Simulation summary

Task: estimate the r²SCANh result for Pb4La4Ti7O24 (P3).
Answer: E_f -3.1 eV atom⁻¹

Task: estimate the r2SCAN meta-GGA result for Li3BaYMg2Sb4 (P3m1).
Answer: E_f -0.9 eV atom⁻¹

Q: What does r2SCAN meta-GGA give for Mg4Zr13O30 (P1)?
A: The E_f is -3.6 eV atom⁻¹.

Task: estimate the r²SCANh result for Ca2SnC6O6N6 (R-3).
Answer: E_f -1.1 eV atom⁻¹

Q: What does r2SCAN meta-GGA give for Sc4NiIr2 (R-3m)?
A: The E_f is -0.9 eV atom⁻¹.

Task: estimate the GGA-PBEsol result for Ba4HgSi (I4).
Answer: E_f -0.3 eV atom⁻¹

Task: estimate the r2SCAN meta-GGA result for Zr3AsSe2 (P-6m2).
Answer: E_f -1.4 eV atom⁻¹

Q: What does r2SCAN meta-GGA give for CsCuZnTe2 (I-4m2)?
A: The E_f is -0.7 eV atom⁻¹.

Q: What does r2SCAN meta-GGA give for Sc2H2S (P-3m1)?
A: The E_f is -1.3 eV atom⁻¹.

Q: What does r2SCAN meta-GGA give for ZrHgTl6 (P4mm)?
A: The E_f is 0.0 eV atom⁻¹.

Task: estimate the HSE06+D3 result for Na2SrMg2Ge2 (R-3m).
Answer: E_f -0.4 eV atom⁻¹

Task: estimate the r2SCAN meta-GGA result for Pt2Ga2O7 (C2/m).
Answer: E_f -1.3 eV atom⁻¹

Q: What does r2SCAN meta-GGA give for RhSbO4 (Cmmm)?
A: The E_f is -1.3 eV atom⁻¹.

Task: estimate the DFT-LDA result for KNi2Ir3S8 (C2/m).
Answer: E_f -0.5 eV atom⁻¹

Q: What does HSE06+D3 give for Zn2BeO3 (Cmc21)?
A: The E_f is -2.0 eV atom⁻¹.

Task: estimate the rev-vdW-DF2 result for AlTa4Te4 (Pbam).
Answer: E_f -0.3 eV atom⁻¹